crystal, symmetry, case, theory, result
Ni3CoSi8, No. 65, "iron-for-nickel substitution (site 1 of 2), 1 of 6 replaced", revPBE, mean density of states in a window of roughly ±0.4 eV centred on EF 0.204 states/eV per atom
NiCoSi4, No. 141, "(110) slab, 3.8 Å thick film", DFT-PBE, mean density of states in a window of roughly ±0.2 eV centred on EF 0.511 states/eV per atom
InBNSb, No. 160, -, DFT-PBEsol, mean density of states in a window of roughly ±0.2 eV centred on EF 0.128 states/eV per atom
fcc Cu, -, "neutral copper self-interstitial, 27-atom supercell, elemental reference states", EAM (force field), E_f 4.40 eV